First-principles data

cinnabar-type cadmium(II) telluride by B3LYP -> calculated band gap Eg 1.26 eV; vs experiment: CdTe (F-43m): band gap 1.56 eV (bulk)
triclinic LiS8 (space group P-1), at 1.5 gigapascals by HSE06+D3(BJ) -> cell volume per atom 18.7 A^3/atom
orthorhombic Mn2RhB2 (space group Cmmm) by PBEsol -> mean density of states in a window of roughly ±0.2 eV centred on EF 0.787 states/eV per atom, spin polarization P close to the Fermi level 23.30 %, isotropic shear modulus μ (Hill approximation) 138.0 GPa, isotropic Young's modulus in the Voigt–Reuss–Hill (VRH) scheme 351.9 GPa, maximum site-projected spin moment 1.723 μB, ν_VRH 0.275
orthorhombic Ba8Sb3As (space group Amm2) by r2SCAN+SOC -> cell volume per atom 42.4 A^3/atom
rhombohedral In2Ga2Al3Sb7 (space group R3m) by optB86b-vdW (remark: doubtful: it includes the strain energy of another functional's geometry) -> formation energy per atom -0.10 eV/atom
tetragonal RbKMg2As2 (space group P4mm) by DD-RSH-CAM -> calculated direct gap Eg,dir 2.060 eV
SrMg2PtGa (space group I4mm) by MS2 -> cell volume per atom 23.0 A^3/atom
tetragonal MoPt2Zn (space group P4/mmm) by rMS-RPBEl -> cell volume per atom 14.6 A^3/atom